Formula  System  Method  Remark  Log10 of the reaction probability per collision (250 °C)
bare noncrystalline HfO₂  reaction [C4H9S]* + Hf(NMe2)4 → NMe2* + [C4H9S]Hf(NMe2)3 (Hf(NMe2)4 = tetrakis(dimethylamido)hafnium) at a full inhibitor layer of butanethiol (bound by BuSH → C4H9S* + H*; 0.8 per nm²), cell footprint 1.19 nm², gas pressure set to 10 Pa  transition-state theory on rev-vdW-DF2//r2SCAN+rVV10  not checked against measurements; no saddle was found; one patch of a glass that a learned potential made; the products lie above the transition state; with estimated vibrations  -3.1